First-principles data

1. Mo monomer on Ta(110) with a quarter of the first-layer atoms replaced by Au: r²SCAN+rVV10 (remark: the added element's arrangement is assumed) adatom–Ta bond length (shortest) at the most stable site 2.42 Å, vertical distance above the outermost atom of the clean surface, at the minimum-energy site 1.43 Å, q_Bader at the most stable adsorption site -0.29 e, magnitude of the Hirshfeld atomic spin population N↑ − N↓ of the adatom at the minimum-energy site 0.00 μ_B